Calculated properties

1. LiScC [F-43m, #216]: DFT (PBEsol) (remark: doubtful) mean electronic relative permittivity 11.57, long-wavelength refractive index (mean over directions) 3.401
2. In2GaAlSbP3 [P1]: DFT (r2SCAN) (remark: doubtful) mean electronic relative permittivity 10.19, long-wavelength refractive index (mean over directions) 3.193
3. Cd2ZnTe3 [Cmc2_1, #36]: DFT (PBEsol) (remark: doubtful) mean electronic relative permittivity 8.735, mean lattice thermal conductivity at 300 K 3.738 W/(m K), mean lattice thermal conductivity at 300 K with a single isotope of each element 3.787 W/(m K), long-wavelength refractive index (mean over directions) 2.955
4. BaSrMgAs2 [Cmc2_1, #36], under 1.5 GPa: DFT (PBEsol) (remark: doubtful) mean electronic relative permittivity 9.410, long-wavelength refractive index (mean over directions) 3.067